Mn2PN3 (space group Cmc21) was studied in DFT (r2SCAN), where its magnetization M equals 0.00 Bohr magnetons per atom.
CaCu2S2 (space group P-3m1) was studied in hybrid DFT (HSE06), where its calculated VBM–CBM gap equals 2.42 eV.
Ni₃Fe₃O₈ (space group #166) was studied in hybrid DFT (HSE06), where its E_g^HSE06 equals 0.00 eV.
NaMgH₃ (space group #62) was studied in DFT (r2SCAN), where its decomposition energy per H₂ released equals 0.92 eV per molecule and its relative mass loss Δm/m_0 for the first H₂ release step equals 4.01 %.
Within DFT (r2SCAN), Sr₃Sm₄O₉ (space group #12) is found to have a cell volume per atom of 17.3 Å^3/atom.
Within DFT (r2SCAN), BaNi(CO₃)₂ (space group #163) is found to have a maximum on-site magnetic moment of 1.69 Bohr magnetons, a magnetic polarization J of 0.00 T and an energy by which FM order is favored over the best competing order of -4 meV per magnetic atom.
Within r2SCAN+U, TiTaO4 (space group Pc) is found to have a cell volume per atom of 11.3 Å^3/atom.
Li₄CuZnO₄ (space group #25) was studied in DFT (r2SCAN), where its enthalpy of formation equals -1.61 eV/atom.
SiH₃F (space group #36) was studied in optB86b-vdW, where its enthalpy of formation equals -0.77 eV/atom.
Within DFT (r2SCAN), LuCuMg₃S₅ (space group #63) is found to have a theoretical density of 4.35 g/cc and a cohesive energy of 4.38 eV/atom.
TaRhSn (space group #190) was studied in DFT (r2SCAN), where its enthalpy of formation equals -0.27 eV/atom.
LiReN2 (space group R3m) was studied in DFT (r2SCAN), where its cell volume per atom equals 9.2 Å^3/atom.